First-principles data

lanthanum copper gallium silicide (La₂Cu₄Ga₃Si) (P-4m2) by r2SCAN → L* 78, redness (a*) 0.00, b* value 2, chroma in the CIE L*a*b* colour space 2
LaPdPtAl intermetallic (P-6m2) by r2SCAN → L* 71, redness (a*) 9, b* value 3, chroma in the CIE L*a*b* colour space 10
Zr₂TiGa intermetallic (P4/mmm) by r2SCAN → L* 79, redness (a*) 2, b* value 6, chroma in the CIE L*a*b* colour space 6
Cu3Au2Al2 (C2/m) by r2SCAN → L* 83, redness (a*) 0.00, b* value 3, chroma in the CIE L*a*b* colour space 3
Zr₂Cu₂Al₃ intermetallic (Cmcm) by r2SCAN → L* 75, redness (a*) 2, b* value 2, chroma in the CIE L*a*b* colour space 3
ScWCr₄ intermetallic (F-43m) by r2SCAN → L* 85, redness (a*) 0.00, b* value 2, chroma in the CIE L*a*b* colour space 2
MgAuAl₂ intermetallic (Cmcm) by r2SCAN → L* 82, redness (a*) 0.00, b* value -2, chroma in the CIE L*a*b* colour space 2
manganese iron silicide (MnFeSi₂) (P4/mmm) by r2SCAN → L* 71, redness (a*) -2, b* value -8, chroma in the CIE L*a*b* colour space 8
Pd5CuZn6 (Cmmm) by r2SCAN → L* 81, redness (a*) 4, b* value 11, chroma in the CIE L*a*b* colour space 12
Ta₂ZnGa₂Al₃ intermetallic (P-4m2) by r2SCAN → L* 74, redness (a*) 2, b* value -3, chroma in the CIE L*a*b* colour space 4
bismuth copper telluride (Bi₄CuTe₇) (P-3m1) by r2SCAN+rVV10 → L* 84, redness (a*) 0.00, b* value -4, chroma in the CIE L*a*b* colour space 4
HfRhPt₂ intermetallic (P4/mmm) by r2SCAN → L* 76, redness (a*) 5, b* value -7, chroma in the CIE L*a*b* colour space 8
Pt₄Cd₃Al intermetallic (P4/mmm) by r2SCAN → L* 79, redness (a*) 4, b* value 6, chroma in the CIE L*a*b* colour space 7
Nb₂Rh₃Pt₃ intermetallic (Pmmm) by r2SCAN → L* 83, redness (a*) 1, b* value -3, chroma in the CIE L*a*b* colour space 3
Ba₃Zn₁₁ intermetallic (Immm) by r2SCAN → L* 78, redness (a*) 2, b* value -2, chroma in the CIE L*a*b* colour space 3
LaNiRhGa₂ intermetallic (P4/nmm) by r2SCAN → L* 81, redness (a*) 0.00, b* value 3, chroma in the CIE L*a*b* colour space 3
platinum gallium germanide (Pt₇GaGe₂) (I4/mmm) by r2SCAN → L* 82, redness (a*) -2, b* value 2, chroma in the CIE L*a*b* colour space 3
NiPtCu intermetallic (Imm2) by r2SCAN → L* 84, redness (a*) 0.00, b* value 5, chroma in the CIE L*a*b* colour space 5
Mg₂Au₃Al intermetallic (Cmmm) by r2SCAN → L* 93, redness (a*) -1, b* value 0.00, chroma in the CIE L*a*b* colour space 1
La₂IrGa₂ intermetallic (C2/m) by r2SCAN → L* 75, redness (a*) 7, b* value 6, chroma in the CIE L*a*b* colour space 9
NiPdZnGa (P4mm) by r2SCAN → L* 74, redness (a*) 4, b* value 10, chroma in the CIE L*a*b* colour space 10
Ra₂LuPoO₆ (Fm-3m) by r2SCAN → L* 43, redness (a*) 6, b* value 16, chroma in the CIE L*a*b* colour space 17
calcium nickel ruthenium silicide (Ca₂NiRuSi₂) (P-4m2) by r2SCAN → L* 76, redness (a*) -3, b* value 15, chroma in the CIE L*a*b* colour space 15
Sr₂AuGa₄Al₃ intermetallic (P-4m2) by r2SCAN → L* 80, redness (a*) -3, b* value -3, chroma in the CIE L*a*b* colour space 4